Q: What does r²SCAN give for Rb2TcF7 [Pmmn]?
A: The Tc–F nearest-neighbor distance is 1.93 Å and the Rb–F nearest-neighbor distance is 2.83 Å.

Task: estimate the r²SCAN result for Ta₂Nb₇ [C2/m] (remark: metallic, and in good metals electrons carry most of the heat).
Answer: K/μ 4.92, v_l 4.71 km/s, shear-wave speed c_s 1.88 km/s, average speed of sound 2.13 km/s, characteristic Debye temperature Θ 242 K and minimum lattice contribution to the thermal conductivity 0.69 W/m·K

Task: estimate the r2SCAN shifted to the HSE06 gap result for BaAl₂O(BO₃)₂ [R32].
Answer: RI at 589 nm (polarization ⊥ c) 1.57 and c-axis refractive index at 589 nm 1.52

Task: estimate the r2SCAN+rVV10 result for PdH2S4O14 [P21/c].
Answer: volume magnetization μ_0M 0.092 T

Task: estimate the r²SCAN result for Au₃Sn₂Ge [Cmc2₁].
Answer: Au 5d orbital occupancy per atom 9.6, band center ε_5d − E_F of occupied Au states -5.03 eV, Sn 5s orbital occupancy per atom 1.7, band center ε_5s − E_F of occupied Sn states -6.98 eV, Sn 5p orbital occupancy per atom 2.5 and band center ε_5p − E_F of occupied Sn states -3.26 eV

Q: What does r2SCAN+rVV10 give for NiFeTe [P3̄m1]?
A: The shear modulus μ is 27.3 GPa, the Young's modulus E is 70.2 GPa, the Poisson ratio is 0.29, the density is 7.54 g/cm^3, the bulk modulus B is 43.7 GPa and the universal elastic anisotropy index is 3.1.

Q: What does r²SCAN give for Hf₂Zr₄Ti [C2/m]?
A: The Zr–Ti nearest-neighbor distance is 3.07 Å and the NN Hf–Hf separation is 3.11 Å.

Q: What does HSE06 give for Li₃Al₂VO₆ [C2/m]?
A: The computed lowest direct bandgap is 3.19 eV.

Task: estimate the r²SCAN result for ScMgZr [P4/nmm].
Answer: atomic volume 23.4 A^3/atom

Task: estimate the r²SCAN result for ordered Zr₀.₅Ti₀.₅Zn₂ [F4̄3m].
Answer: volume magnetization μ_0M 0.31 T and P(E_F) 21 %

Task: estimate the r2SCAN+rVV10 result for GaSe [C2/m].
Answer: DOS effective mass m*_DOS (holes) 0.60 mₑ, VB effective density of states at room temperature 1.2e+19 cm⁻³ and valence-band separation E_v1 − E_v2 1.07 eV

Task: estimate the r²SCAN result for Ba4LaRu3O12 [C2/m].
Answer: elastic stiffness C44 32.8 GPa, elastic stiffness C55 29.6 GPa, elastic stiffness C66 30.9 GPa, elastic stiffness C15 15.9 GPa, elastic stiffness C25 -1.0 GPa and elastic stiffness C35 -6.5 GPa